According to transition-state theory on optB88-vdW//r2SCAN+rVV10 (no better than guessing on published processes), the initial uptake of (cyclopentadienyl)tris(dimethylamido)hafnium after the inhibitor iodoethane (100 Pa; a layer with a one-molecule gap in each cell wherever it stays) on bare W(110) versus amorphous SiO2 with 4.1 OH per nm² (precursor at 10 Pa) (remark: r2SCAN+rVV10 missed its lab check on sticking probabilities; first steps on ideal surfaces, not a film's selectivity; one patch of a glass that a learned potential made; the slab has a lower form; this approach missed its lab check on selectivity; uptake on W(110) is rough) has a log10 of the uptake rate on W(110) over that on SiO2 (150 °C) of -4.7, a log10 of the uptake rate on W(110) over that on SiO2 (250 °C) of -5.9 and a log10 of the uptake rate on W(110) over that on SiO2 (350 °C) of -6.7.